First-principles data

Formula & Theory & Result \\
\hline
monoclinic HfS3(001)/SiO2(001) [P4_12_12] heterojunction, coincidence cell 2 & r2SCAN+rVV10 with HSE06 band edges & valence offset (film less substrate) 2.45 eV; conduction offset (film less substrate) -3.17 eV \\
monolayer PtSe2 on AuIn2(111) & r2SCAN+rVV10 & unrelaxed work of separation 0.616 J/m²; spacing 2.55 Å; work function of the contact 4.22 eV; change of vacuum level on adding the sheet 0.626 eV \\